Computed values

According to DFT (r2SCAN), SnTiCo2 in No. 194 has a wavelength (dip in reflectance) of 520 nm and a reflectance (dip in reflectance) of 50 %.

According to DFT (r2SCAN), Pt2Sr2O7 in No. 227 has an elastic constant (C11) of 230 GPa, an elastic constant (C12) of 121 GPa and an elastic constant (C44) of 81.9 GPa.

At the r2SCAN+rVV10 level, Cs2Hg3I8 in Cm shows a mean Bader charge (Cs) of 0.84 e, a mean Bader charge (Hg) of 0.41 e and a mean Bader charge (I) of -0.36 e.

According to DFT (r2SCAN), Al2InCa5 in No. 140 has a nearest neighbours (Al–Al) of 2.55 Å, a nearest neighbours (Ca–Al) of 3.24 Å and a nearest neighbours (Ca–In) of 3.43 Å.

According to DFT (r2SCAN), Ga3Rh2RuSc3 in No. 189 has a unscreened plasma energy of free electrons of 3.47 eV, a least unscreened plasma energy over polarisations of 3.19 eV, a lowest plasmon of 14.39 eV, a sunlight absorbed by an opaque piece of 45 %, a daylight through a 10 nm film of 27 % and a width of hyperbolic range of 0.00 eV.

According to r2SCAN+rVV10, FrIBr6 in C2/m has a formation energy of -0.51 eV/atom.

At the r2SCAN+rVV10 level, HgCa2Cl6 in No. 12 shows an electron mass within layers of 0.60 m_e, an electron density of states mass of 0.60 m_e, an effective density of conduction states at 300 K of 1.2e+19 per cm³, a distance to the next conduction band of 2.83 eV, a hole mass of 1.9 m_e and a hole mass within layers of 2.1 m_e.

At the DFT (r2SCAN) level, AuAgY2 in No. 123 shows a nearest neighbours (Y–Ag) of 3.12 Å and a nearest neighbours (Y–Au) of 3.12 Å.

According to DFT (r2SCAN), InBi2S4F in No. 12 (remark: elastically unstable) has a density of 6.03 g/cm³.

At the r2SCAN+rVV10 level, AlBiS3 in No. 14 shows a mean Bader charge (Bi) of 1.38 e, a mean Bader charge (Al) of 2.35 e and a mean Bader charge (S) of -1.24 e.

At the r2SCAN+U level, FeSn3(PO4)6 in R3 shows an effective density of valence states at 300 K of 1.5e+21 per cm³, a distance to the next valence band of its spin of 0.00 eV and a distance to the valence top of the other spin of 0.05 eV.

At the DFT (r2SCAN) level, BeMgSe2 in No. 122 shows a mean electron effective mass of 0.39 m_e.